Calculated properties

- Sc2Zn3Al (Cm): SG4 V/N 17.2 Å3/atom
- TaMoVCrC2 (P4mm), +2% uniaxial strain along [110]: HSE06 V/N 11.4 Å3/atom
- TiTaAl2 (Cmmm): LDA V/N 15.6 Å3/atom
- SnHgS2 (P3m1): PBEsol V/N 26.4 Å3/atom
- TaTiCN (P-6m2): TPSS V/N 10.8 Å3/atom
- CaSrSeTe (R3m): WC V/N 30.6 Å3/atom
- CuAt (F-43m): HSE06 V/N 31.4 Å3/atom
- HgGePAs (I2_12_12_1): PET-OMAD-S (machine-learned potential) V/N 23.5 Å3/atom